Calculated properties

hexagonal MoPI in P6₃mc, 2D sheet, 3 layers by LDA => average DOS within approximately ±0.2 eV of the Fermi level 0.394 states/eV per atom
trigonal GaInN₂ in P3m1, neutral hydrogen at an interstitial site, 36-atom cell by GGA-PBEsol => largest displacement of a host atom 0.588 Å
orthorhombic ScIn₂GaN₄ in Cmmm by PET-OMat-S (machine-learned potential) => mean atomic volume 12.0 Å³ per atom
cubic K₈SeS₃ in Pm3̄m by PET-OMat-S+D3(BJ) (machine-learned potential) => mean atomic volume 33.9 Å³ per atom
rocksalt niobium carbide (001) surface, 4.4 Å film by GGA-PBEsol => surface formation energy 1.81 J/m2 [measured: NbC (Fm-3m): mean surface energy 2.35 J/m²]
orthorhombic GaAlAsSb in Pmm2, gallium-site mercury, 1 in 8 by GGA-PBEsol (remark: doubtful) => substitution energy 0.91 eV
monoclinic AgInBr₄ in P2₁/c by HSE06@PBE => computed energy band gap 1.46 eV
orthorhombic Cd₃Ag₃Sn₂ in Pmm2 by GGA-PBE => mean atomic volume 22.1 Å³ per atom
monoclinic Zn₂Al₅ in C2/m, neutral zinc interstitial, 35-atom cell by GGA-PBEsol => average DOS within approximately ±0.4 eV of the Fermi level 0.365 states/eV per atom
layered hexagonal AlN in P63/mmc, (0001) surface, 10.4 Å film by GGA-PBE => surface formation energy 0.76 J/m2
LaPd2Sb2 in P4/nmm by GGA-PBEsol => average DOS within approximately ±0.4 eV of the Fermi level 0.403 states/eV per atom
SiH in P-3m1, sheet, 5 layers by LDA (VWN) => computed energy band gap 1.90 eV